Simulation summary

r²SCAN+rVV10 run on initially bare rutile GeO2(110), after replacing 1.9 O per nm² by S, surface area of 1.07 nm² per cell (remark: sensitive to the slab's thickness) finished: highest occupied level of the slab's upper half (relative to vacuum) = -7.12 eV, lowest unoccupied level of the slab's upper half (relative to vacuum) = -5.91 eV
HSE06//r²SCAN+rVV10 run on F-terminated Si(111) (one F per top Si atom) with 5.2 F per nm² additionally adsorbed, surface area of 1.15 nm² per cell (remark: a rebuilt layer, which a real surface needn't reach; r2SCAN+rVV10 missed its lab check on level shifts) finished: highest occupied level of the slab's upper half (relative to vacuum) = -7.22 eV, lowest unoccupied level of the slab's upper half (relative to vacuum) = -5.29 eV
HSE06//r²SCAN+rVV10 run on Cl-adsorbed GaN(10-10) (θ = 6.1 Cl/nm², initially adsorbate-free surface), surface area of 0.99 nm² per cell (remark: a rebuilt layer, which a real surface needn't reach) finished: highest occupied level of the slab's upper half (relative to vacuum) = -7.13 eV, lowest unoccupied level of the slab's upper half (relative to vacuum) = -4.33 eV
HSE06//r²SCAN+rVV10 run on H-adsorbed GaAs(110) (θ = 17.7 H/nm², initially adsorbate-free surface), surface area of 1.35 nm² per cell (remark: a rebuilt layer, which a real surface needn't reach; r2SCAN+rVV10 missed its lab check on level shifts) finished: highest occupied level of the slab's upper half (relative to vacuum) = -5.06 eV, lowest unoccupied level of the slab's upper half (relative to vacuum) = -2.29 eV
r²SCAN+rVV10 run on Ge(100)-(2×1), with one H on each dimer atom, after adsorbing 1.6 HF per nm², 1.28 nm² cell (remark: a rebuilt layer, which a real surface needn't reach; this method missed its lab check on level shifts) finished: highest occupied level of the slab's upper half (relative to vacuum) = -5.25 eV, lowest unoccupied level of the slab's upper half (relative to vacuum) = -3.69 eV
HSE06//r²SCAN+rVV10 run on 4H polytype SiC(11-20), adsorbed H coverage 3.7 nm⁻² on the initially clean surface, surface area of 1.07 nm² per cell (remark: r2SCAN+rVV10 missed its lab check on level shifts) finished: highest occupied level of the slab's upper half (relative to vacuum) = -5.70 eV, lowest unoccupied level of the slab's upper half (relative to vacuum) = -3.70 eV
r²SCAN+rVV10 run on initially bare hexagonal La2O3(0001), after adsorbing 0.8 HCl per nm², 1.20 nm² cell finished: highest occupied level of the slab's upper half (relative to vacuum) = -6.08 eV, lowest unoccupied level of the slab's upper half (relative to vacuum) = -1.81 eV
HSE06//r²SCAN+rVV10 run on hydroxylated MgO(111) with 13.1 bridging OH/nm², plus 8.7 adsorbed HCl/nm², surface area of 0.92 nm² per cell (remark: a rebuilt layer, which a real surface needn't reach) finished: highest occupied level of the slab's upper half (relative to vacuum) = -7.79 eV
r²SCAN+rVV10 run on originally bare (010) face of alpha-MoO3 after uptake of 7.0 HCl molecules per square nanometer, surface area of 1.29 nm² per cell (remark: a rebuilt layer, which a real surface needn't reach; the slab may be too thin) finished: highest occupied level of the slab's upper half (relative to vacuum) = -8.14 eV, lowest unoccupied level of the slab's upper half (relative to vacuum) = -6.25 eV
r²SCAN+rVV10 run on 4.5 nm⁻² HCl adsorbed on β-Si3N4(10-10) with 4.5 nm⁻² NH2 and 4.5 nm⁻² NH, surface area of 1.32 nm² per cell finished: highest occupied level of the slab's upper half (relative to vacuum) = -5.51 eV, lowest unoccupied level of the slab's upper half (relative to vacuum) = -1.08 eV